Calculations on the etch step (*CH2)Si(CH3)3 + HCl(g) → *CH3 + SiCl(CH3)3(g) (HCl breaking the last Si-C back bond) on α-cristobalite SiO₂ cut along the (101) plane and hydroxylated to 4.9 Q³ Si–OH groups per nm² (1.63 nm² cell) with transition-state theory on RPBE//r2SCAN+rVV10 (remark: r2SCAN+rVV10 missed its lab check on barriers) yield a common logarithm of the rate in s⁻¹ per empty site for crossing the barrier from the gas at 1 Torr and 25 °C of -18.8, a common logarithm of the rate in s⁻¹ per empty site for crossing the barrier from the gas at 1 Torr and 250 °C of -9.9 and a common logarithm of the rate in s⁻¹ per empty site for crossing the barrier from the gas at 1 Torr and 600 °C of -5.0. With transition-state theory on HSE06-D3(BJ)//r2SCAN+rVV10 with a ωB97M-V cluster correction, we obtain for the reaction SnCl2(g) + H* → SnHCl2* (insertion in a surface bond) at a surface Ge atom on hydrogen-passivated germanium (111) surface (1.25 nm² cell) (remark: not checked against measurements) a lg(r/s⁻¹) per free surface site, gas → TS, 1 Torr, 300 °C of -6.7, a lg(r/s⁻¹) per free surface site, gas → TS, 1 Torr, 400 °C of -5.5, a lg(r/s⁻¹) per free surface site, gas → TS, 1 Torr, 500 °C of -4.5, a log10 k_ads→TS (k in s⁻¹) at 300 °C of -0.1, a log10 k_ads→TS (k in s⁻¹) at 400 °C of 1.7 and a log10 k_ads→TS (k in s⁻¹) at 500 °C of 3.1.